DFT results

r2SCAN predicts that a dilute C solute on B's site in tetragonal Fe2B [I4/mcm] (remark: with a chemical potential of -0.73 eV for the replaced atom) has a solution energy referenced to the solute's elemental chemical potential of 1.16 eV.